First-principles data

PdSr2RaO5 (Immm, no. 71)
functional: r²SCAN
longest distance from Ra to its first shell of neighbours: 3.015 Å